crystal; symmetry; theory; result
Pu2CuAcN4; Cmcm, orthorhombic; DFT-r2SCAN; net magnetic moment 1.00 μB/atom
Sr2Mg17; R-3m; DFT-r2SCAN; "colour CIELAB (L*) 93; colour CIELAB (a*) -1; colour CIELAB (b*) 0.00; colour CIELAB (C*) 1"
Rb2LaGdO4; P-3m1; DFT-r2SCAN; mean spins with what they induce (Gd) 7 μB
La3Zn2In3; Cmcm; DFT-r2SCAN; "unscreened plasma energy of free electrons 1.68 eV; least unscreened plasma energy over polarisations 1.50 eV; lowest plasmon 11.82 eV; plasmonic quality −ε1/ε2 at 633 nm 0.01; sunlight absorbed by an opaque piece 44 %; daylight through a 10 nm film 22 %"
C26H20N2; C2; r²SCAN+rVV10; "hole mass (along c) 2.2 m_e; hole mass (along b) 28 m_e"
Pt3Pd4Mo; Pmmn, orthorhombic; DFT-r2SCAN; "unscreened plasma energy of free electrons 3.31 eV; least unscreened plasma energy over polarisations 3.08 eV; plasmonic quality −ε1/ε2 at 633 nm 0.59; sunlight absorbed by an opaque piece 26 %; daylight through a 10 nm film 11 %; width of hyperbolic range 0.00 eV"
MnSr2BaSe4; Cmcm, orthorhombic; r²SCAN+rVV10; "field gradient Vzz (Ba) -2.79 ×10²¹ V/m²; field gradient's asymmetry (Ba) 0.88; quadrupole coupling size (Ba) 15.9 MHz; highest NQR line (Ba) 8.92 MHz; field gradient Vzz (Sr) 2.33 ×10²¹ V/m²; field gradient's asymmetry (Sr) 0.16"
WMg2Li3O6; C2/m, monoclinic; r²SCAN+U shifted to the HSE06 gap; "calculated onset above band gap 0.05 eV; onset of direct absorption at 10 per μm 4.53 eV; direct absorption at 589 nm 3.9 per μm; efficiency of an ideal solar cell 0.5 μm thick by direct absorption 12.1 %"